Calculated properties

MnFe3PdNi (Pm), Au substituting for Pd, 1 in 6 | DFT-LDA | density of states within about 0.4 eV of the Fermi level 1.198 states/eV per atom | spin polarisation near the Fermi level -33.23 %
Ca2Ga4Ir3Zn (No. 115), neutral C interstitial, relative to the pure elements, supercell of 30 atoms | PET-OMat-S (machine-learned potential) (remark: doubtful) | defect formation energy 1.72 eV
(010) Cs2HPbSb surface (No. 11), thickness t = 13.9 Å | PBEsol+D3(BJ) | electron affinity 2.17 eV
MoO4Sn (No. 109) | DFT (PBEsol) (remark: not the ground state) | density of states within about 0.4 eV of the Fermi level 0.290 states/eV per atom | spin polarisation near the Fermi level 30.71 % | largest spin moment on one atom 1.152 μB
Na3CoO2 (P42/mnm), (100) surface, 13.9 Å film | DFT (PBEsol) | net moment 0.33 μB/atom
(100) Ni5Pd2Pt2 surface (No. 12), thickness t = 20.8 Å | N12 | density of states within about 0.2 eV of the Fermi level 1.638 states/eV per atom | spin polarisation near the Fermi level -59.02 % | largest spin moment on one atom 0.696 μB
(110) ordered Sr1.5Ca0.5Zn surface (No. 123), thickness t = 8.2 Å | r2SCAN meta-GGA | surface energy 0.53 J/m2
Pt3S2Se6Sn, two-dimensional structure | HSEsol+SOC | theoretical widest gap near the Fermi level 1.675 eV | theoretical gap between filled and empty levels 1.675 eV
Sc3AgAu2Al3 (P31c) | r2SCAN meta-GGA (remark: doubtful) | energy of mixing from ScAuAl and ScAgAl in the P-62c structure 6.828 meV/atom
BrF2Rb (No. 166) | HSE06 hybrid DFT | theoretical widest gap near the Fermi level 4.625 eV | theoretical gap between filled and empty levels 4.625 eV
CoRh (No. 99) | DFT (PBEsol) (remark: without LO-TO splitting) | top optical phonon 273 cm-1
Ga3La2PdPt4 (No. 21), Ga-site Ge (8-fold site), 1-in-9 replacement | PET-OMAD-S (machine-learned potential) (remark: doubtful: the cells may differ in a second way, such as a distortion that only some of them made, so their differences needn't come from the stated change) | substitution energy -0.01 eV